## CsRb3HFBr2 [Pm]
DFT-PBEsol results
modulus of rigidity (Hill average): 5.50 GPa
VRH Young's modulus: 14.22 GPa
ω_max(Γ) of the simulation cell: 530.5 1/cm
alloy formation enthalpy from the P2/m parent compounds Rb4HFBr2 and Cs4HFBr2: 1.807 meV atom⁻¹
ν (Hill average): 0.292
aggregate compressional wave velocity VP: 2.277 km/s

## KSiH3 [P21/m]
DFT (LDA) results
modulus of rigidity (Hill average): 11.41 GPa
VRH Young's modulus: 28.39 GPa
ν (Hill average): 0.244
aggregate compressional wave velocity VP: 4.489 km/s
polycrystalline transverse sound velocity: 2.612 km/s

## TaOsRh2 [P4/mmm]
MACE-MPA-0 (machine-learned potential) results
modulus of rigidity (Hill average): 160.6 GPa
VRH Young's modulus: 409.1 GPa
stiffness matrix element C11: 451.9 GPa
stiffness matrix element C12: 252.4 GPa
stiffness matrix element C13: 203.9 GPa
stiffness matrix element C33: 493.8 GPa

## CuInAl4O8 [F-43m]
DFT-PBEsol results
modulus of rigidity (Hill average): 55.92 GPa
VRH Young's modulus: 152.7 GPa
stiffness matrix element C11: 261.7 GPa
stiffness matrix element C12: 153.1 GPa
stiffness matrix element C44: 57.00 GPa
ν (Hill average): 0.365